Computed values

| compound | space group | functional | result | expt. |
|---|---|---|---|---|
| K3B6O10Br | R3m | DFT-r2SCAN | a-axis lattice constant 10.124 angstrom; lattice constant c 8.872 angstrom | a = 10.115, c = 8.859 Å (single crystal) |
| bcc vanadium metal | - | revPBE | a-axis lattice constant 3.014 angstrom | a = 3.03 Å (bcc) |
| uranium trisilicide (USi$_{3}$) | Pm$\bar{3}$m | r²SCAN+D3 | a-axis lattice constant 4.000 angstrom | a = 4.034 Å (L12 type) |
| aluminium (Al) | - | HSE06+D3 | a-axis lattice constant 3.946 angstrom | a = 4.05 Å (pure aluminum) |